formula & case & functional & remark & core-level C 1s binding-energy shift (relative to C bonded to 3 H and C in gaseous ZnEt2, after adding the adsorbate-free surface's work function) [eV] \\
\hline
p(2×1)-O/W(110) (0.5 ML, threefold hollow) & C atom (in C2H5; bonded to 3 H and C) of the adsorbed product of the step ZnEt2 → ZnEt* + Et*, adsorbed at an areal density of 0.88/nm² & PBEsol ΔSCF on r²SCAN+rVV10 geometries & not checked against measurements; the product may have lower forms & -1.11 \\